Simulation summary

H-free amorphous silicon oxycarbide with 9 at.% C (Si42C10O64 model), one N2 molecule
functional: r2SCAN on r2SCAN+rVV10 geometries
remark: not checked against measurements; the glass is a bond-switching model; for the intact gas, which may also react with the glass
median lowest-site insertion energy E_ins (5 cells, free-gas reference, negative = bound): -0.09 eV

amorphous In-Ga-Zn oxide (In:Ga:Zn = 3:1:2), O atom (bonded to 4 In; 2.57 Å from the defect) at an O vacancy holding two H (charge 0; as two H on metals; the missing O was bonded to 4 In; nearest metals In at 1.9 Å, In at 2.2 Å, In at 2.4 Å, In at 2.4 Å and Ga at 3.4 Å)
functional: HSE06 on r2SCAN geometries
remark: such values missed their lab check; a learned potential made the glass
C_Q(¹⁷O): -1.83 MHz